First-principles data

With r2SCAN, we obtain for Y3TiO6 [P-62m] (+2.25% biaxial strain in the (0001) plane) a magnetic moment of 0.08 μB/atom.

Calculations on tetragonal ScCu2 [I4/mmm, no. 139] (under biaxial strain of +1.6% in the (001) plane) with PBE yield a lattice parameter a of 3.367 Å, a length of lattice vector c of 8.256 Å, a density ρ of 6.104 g/cc, a mean nearest-neighbor separation of 2.719 Å, a min. Sc–1NN distance of 2.720 Å and a maximum first-shell bond length around scandium of 2.766 Å.